Ru (space group P63/mmc, No. 194), Sc on Ru's site at the I2 stacking fault on (0001) by PBEsol on r²SCAN geometries (remark: not checked against measurements) → segregation energy (on the site nearest the fault plane, negative if bound) -0.558 eV
SiC (space group F-43m), interstitial Li at the coherent twin boundary on (111), a rotation twin, charge +1 by PBEsol on r²SCAN geometries (remark: not checked against measurements) → segregation energy (on the lowest site in the fault, negative if bound, from the side of the polar fault on which the guest's energy is lower) 0.121 eV, segregation energy (on the lowest site near the fault, negative if bound, from the side of the polar fault on which the guest's energy is lower) 0.011 eV